Calculated properties

r2SCAN predicts that Er2NiH6 (space group I4/mmm) has a mass per unit volume of 8.82 g/cm^3, an energy relative to the most stable decomposition products of 47 meV atom⁻¹ and an electronic density of states at the Fermi level N(EF) of 0.15 per eV per atom. r2SCAN gives Y₂NS (space group R3̄m, No. 166) a rigidity modulus of 84 GPa and a modulus of elasticity in tension of 207 GPa. r2SCAN predicts that Sc₂MgB₂O₂ (space group R3̄m, No. 166) has a ΔHf of -2.15 eV per atom. Boltzmann equation in r²SCAN+U predicts that HfV₂O₆ (space group C2/m, No. 12) (remark: without scattering by spins) has a r2SCAN+U Boltzmann-transport phonon thermal conductivity anisotropy factor (highest/lowest direction) at T = 300 K of 1.87, a lattice thermal conductivity along the least conductive direction at 300 K (BTE, r2SCAN+U) of 4.74 W/m·K and a κl,avg at T = 300 K from r²SCAN+U of 7.02 W/m·K.